DFT results

Fe3Pd2Pt2Ni2 [Cm] by optB88-vdW (remark: doubtful: it includes the strain energy of another functional's geometry) -> enthalpy of mixing ΔH_mix from the C2/m end members Fe3Pt4Ni2 and Fe3Pd4Ni2 -6.392 meV per atom